When the aqueous reaction CH3C(O)OOH + SiH2(OH)(GeH3) → CH3COOH + SiH2(OH)(OGeH3) (undissociated molecules at 1 mol/L in pure water, no explicit solvent) is calculated with ωB97M-V/SMD//B3LYP-D4 (remark: checked against only a few measurements), the Gibbs free energy change for the reaction at 25 °C is -464.9 kJ mol⁻¹ and the change in electronic energy on reaction is -471.9 kJ mol⁻¹.
When the aqueous reaction H2O + Si(OH)2(NHSiH3)(OP(O)(OH)2) → SiH3(NH2) + Si(OH)3(OP(O)(OH)2) (1 molar in pure water, molecules treated as undissociated, explicit solvent omitted) is calculated with DLPNO-CCSD(T)/CBS//B3LYP-D4 plus ωB97M-V/SMD solvation (remark: checked against only a few measurements), the Gibbs free energy change for the reaction at 25 °C is -34.0 kJ mol⁻¹.
We ran DLPNO-CCSD(T)/CBS//B3LYP-D4 plus ωB97M-V/SMD solvation on the aqueous reaction H2O2 + H8Si4 (SMILES [SiH2]1[SiH2][SiH2][SiH2]1) → H2O + H8OSi4 (SMILES O1[SiH2][SiH2][SiH2][SiH2]1) (undissociated molecules at 1 mol/L in pure water, no explicit solvent) (remark: checked against only a few measurements) and found that its Gibbs free energy change for the reaction at 25 °C is -527.1 kJ mol⁻¹.
When the aqueous reaction HBr + Ga(OH)2(PH2)(H2O) → PH3 + GaBr(OH)2(H2O) (undissociated molecules at 1 mol/L in pure water, no explicit solvent) is calculated with ωB97M-V/SMD//B3LYP-D4 (remark: checked against only a few measurements), the Gibbs free energy change for the reaction at 25 °C is -91.3 kJ mol⁻¹ and the change in electronic energy on reaction is -91.9 kJ mol⁻¹.